DFT results

1. trigonal SSe$_{2}$Zn$_{3}$ in No. 156: DFT (LDA) E$_{form}$ -0.72 eV per atom
2. Ca2CoPt3 in C2/m: DFT (r2SCAN) net magnetization 0.00 Bohr magnetons per atom
3. tetragonal MgPd$_{5}$Te in No. 123: PET-OMat-S (machine-learned potential) bulk modulus K 120 GPa
4. hexagonal BN in No. 187, under 3 GPa: r2SCAN+rVV10 ΔV/V$_{0}$ -5.645 %
5. cubic AlNbO$_{6}$Pb$_{2}$ in No. 225: r2SCAN+rVV10 calculated E$_{gap}$ 2.92 eV
6. NbRh2Hg in I4/mmm: SevenNet-l3i5 (machine-learned potential) (remark: doubtful: it relaxed to a cell whose proportions differ from the given one's by over 8%) single-crystal elastic constant C44 68.59 GPa, ν (Hill average) 0.420, aggregate compressional wave velocity V$_{P}$ 4.294 km/s, transverse wave speed c$_{T}$ in a polycrystalline solid 1.593 km/s, Θ$_{D}$ (elastic) 211.3 K
7. monoclinic GeSe$_{4}$Sn$_{3}$ in No. 8, under 1 GPa: DFT (r2SCAN) lowest optical-branch frequency at the BZ center (negative for an imaginary mode) 19.17 1/cm
8. Ta9Sn2Pb in C2/m, -3.6% biaxial strain in the (100) plane: DFT (PBEsol) average DOS within approximately ±0.4 eV of the Fermi level 0.920 states/eV per atom, energy relative to the unstrained structure 22.45 meV per atom
9. NiAs-type BaO in P63/mmc: DFT (r2SCAN) bulk modulus K 75 GPa; vs measured: BaO (halite, Fm-3m): bulk modulus = 66.2 GPa (isothermal)
10. rhombohedral Bi$_{2}$CsNa$_{3}$Rb$_{2}$ in No. 166: PBEsol+D3 (remark: doubtful: the gap is so narrow that the bands may be crossed or inverted) calculated smallest direct gap 0.127 eV
11. tetragonal C$_{4}$Hf$_{3}$V in No. 139, constrained to the Hf$_{3}$TaC$_{4}$ lattice: BEEF-vdW average DOS within approximately ±0.2 eV of the Fermi level 0.392 states/eV per atom
12. orthorhombic AuPtRhTi in No. 47: DFT (PBEsol) (remark: without LO-TO splitting) highest-frequency Γ mode without LO–TO splitting 212 1/cm
13. tetragonal AuCu$_{6}$Zn in No. 123, constrained to the NiCu$_{6}$Zn lattice: optB88-vdW average DOS within approximately ±0.2 eV of the Fermi level 0.246 states/eV per atom
14. orthorhombic Nb$_{5}$Ti in No. 65, under 7.5 GPa: hybrid DFT (HSE06) atomic volume 17.0 A^3/atom
15. RhNiCu2 in Pmm2: hybrid DFT (HSE06) net magnetization 0.46 Bohr magnetons per atom
16. trigonal Mo$_{2}$SSe$_{7}$Ti$_{2}$ in No. 156: rVV10 bulk modulus K 46 GPa